DFT results

formula	space group	case	theory	remark	result
ZnEt2 adsorbed on bare bixbyite Y2O3(111)	-	coverage 0.52 per nm², intact	r2SCAN+rVV10	-	deformation energy of the surface 0.22 eV; deformation energy of the adsorbate 0.52 eV; interaction energy of the deformed adsorbate and surface -2.64 eV; nonlocal dispersion term of the adsorption energy -0.52 eV
clean (001) surface of C54-TiSi2	-	tetrakis(dimethylamido)hafnium adsorbed on a full inhibitor layer of trimethoxy(propyl)silane (bound by Si(nPr)(OMe)3 → SiC5H13O2* + CH3O*; 1.3 per nm²), supercell area of 1.57 nm²	transition-state theory on r2SCAN+rVV10	not checked against measurements; the slab has a lower form; with estimated vibrations	Arrhenius activation energy of molecular desorption (250 °C) 0.67 eV; log10 of the prefactor of molecular desorption in s⁻¹ (250 °C) 19.1; log10 of the rate constant of molecular desorption in s⁻¹ (150 °C) 11.0; log10 of the rate constant of molecular desorption in s⁻¹ (250 °C) 12.6
amorphous In-Ga-Zn oxide (In:Ga:Zn = 1:2:1)	-	Zn atom (bonded to 5 O; 3.56 Å from the defect) at an O vacancy (charge 0; the missing O was bonded to 1 In, 2 Ga and 1 Zn; nearest metals Ga at 1.6 Å, In at 1.7 Å, Ga at 2.1 Å, Zn at 2.5 Å and Zn at 3.6 Å)	LAK on r2SCAN geometries	such values missed their lab check; a learned potential made the glass	quadrupole coupling C_Q of ⁶⁷Zn -28.2 MHz
pair of neutral Pd and I atoms in vacuum	-	lab energies for I on stationary Pd, classical scattering off the repulsive wall of the lowest electronic state found	scalar-relativistic r2SCAN	not checked against measurements	nuclear stopping cross section (at 219 eV) 580 eV Å²; nuclear stopping cross section (at 658 eV) 1150 eV Å²; nuclear stopping cross section (at 2192 eV) 2180 eV Å²; nuclear stopping cross section (at 6577 eV) 3550 eV Å²
tetragonal LaRhSi3	I4mm	r2SCAN-optimized geometry	LAK + Boltzmann transport with a constant mean free path	not checked against measurements	transverse orbital magnetoresistance Δρ/ρ (averaged over three axes, with field times mean free path at 100 T nm) 0.79 %; transverse orbital magnetoresistance Δρ/ρ (averaged over three axes, with field times mean free path at 1000 T nm) 31 %; longitudinal orbital magnetoresistance Δρ/ρ (averaged over three axes, with field times mean free path at 100 T nm) 0.35 %; longitudinal orbital magnetoresistance Δρ/ρ (averaged over three axes, with field times mean free path at 1000 T nm) 12 %
4H-SiC	P6_3mc	Ag_{Si}, at the h site of Si, total magnetic moment 2 μ_B for q = +1 and 3 μ_B for q = 0	HSE06 + one-dimensional multiphonon theory	such values missed their lab check badly, and real capture can be far faster	direct multiphonon capture cross-section at 300 K (hole capture at charge 0) 6.9e-15 cm²; direct multiphonon capture cross-section at 150 K (hole capture at charge 0) 9.2e-15 cm²; direct multiphonon capture cross-section at 450 K (hole capture at charge 0) 5.9e-15 cm²; direct multiphonon capture coefficient at 300 K (hole capture at charge 0) 6.3e-08 cm³/s; activation energy of the capture cross-section near 300 K (hole capture at charge 0) -0.01 eV
Ge in place of one Mo atom 4.6 Å below the Mo/Si-terminated tetragonal MoSi2(110) surface	-	-	RPBE on rescaled rev-vdW-DF2 geometries	the same calculation in rev-vdW-DF2 missed its lab check on pure metals	substitution energy (Ge taken from solid Ge, Mo returned to solid Mo) 4.90 eV
dissociation of adsorbed CH2CC into adsorbed CHCC and H on the Al/Ni-terminated NiAl(110) surface	-	-	optB88-vdW//rev-vdW-DF2	not checked against measurements	reaction energy (each species adsorbed separately) 0.49 eV
pair of neutral As and Tc atoms in vacuum	-	spin treatment: unrestricted, state: lowest found	scalar-relativistic CCSD(T)	unlike r2SCAN's	net number of unpaired spins (0.5 Å apart) 0.00; net number of unpaired spins (1.3 Å apart) 0.00; net number of unpaired spins (2 Å apart) 2; net number of unpaired spins (2.2 Å apart) 2
centrosymmetric orthorhombic (Pbcn) HfO2 with Zr dopants on 25% of the metal sites	-	zero pressure, one Hf24Zr8O64 SQS	r2SCAN	not checked against measurements	energy relative to the polar Pca21 phase 33.8 meV per formula unit
FeB-type TiSi	-	monocrystalline, zero surface specularity, mean over crystallographic orientations	RPBE + a Boltzmann size-effect model	not checked against measurements; its bulk resistivity comes from a calculation that missed its lab check	square-wire resistivity at 295 K (5 nm wide) 82.8 μΩ cm; square-wire resistivity at 295 K (10 nm wide) 52.4 μΩ cm; square-wire resistivity at 295 K (20 nm wide) 36.9 μΩ cm; square-wire resistivity at 295 K (50 nm wide) 27.8 μΩ cm
cation–anion codoped Pca2₁ HfO2 (Sc on 12.5% of cation sites, F on 6.25% of anion sites)	-	unstressed, one Hf28Sc4O60F4 SQS, +P to −P along the lowest unconstrained path located, 32 f.u. switched	HSE06 on r2SCAN+rVV10 geometries	-	calculated band gap (at the transition state) 6.19 eV
gas-phase dissociative ionization e⁻ + MoPhCl5 → MoCl5⁺ + Ph + 2 e⁻	-	-	PBE0-D3(BJ)//ωB97X-D3(BJ)	not checked against measurements	thermochemical threshold energy at 0 K 9.91 eV
gas-phase dissociation GaH(OtBu) → Ga(OtBu) + H	-	-	B2GP-PLYP-D3(BJ)//ωB97X-D3(BJ)	not checked against measurements	bond dissociation energy at 0 K 0.99 eV
perovskite SrTiO3	-	(110) film clamped to the lattice of LaNiO3, space group Imm2	DD-PBE0 on r2SCAN+rVV10 geometries	not checked against measurements	calculated band gap 3.41 eV
single iodine atom substituted into the rhodium lattice 3.7 Å beneath the (100) face	-	-	RPBE on rescaled rev-vdW-DF2 geometries	the same calculation in rev-vdW-DF2 missed its lab check on pure metals	substitution energy (I taken from gaseous HI minus ½ H2, Rh returned to solid Rh) 2.75 eV